First-principles data

## amorphous SiO2 with 4.1 OH per nm², band of the rock of CH3 bonded to C (mixed with the N-C stretch of CH2 bonded to C and N; C-C stretch of CH3 bonded to C; the 2nd highest in wavenumber of 3 such; one mode per cell) at the reacting site before the step O-H* + O-Hf(NEtMe)3* → (O)2Hf(NEtMe)2* + HNEtMe (earlier: Hf(NEtMe)4 binds at O-H and loses NEtMe as HNEtMe), 1.5 nm² cell
PBEsol results
remark: such values missed their lab check in r2SCAN+rVV10; one small patch, and a learned potential made the glass
harm. freq.: 879 1/cm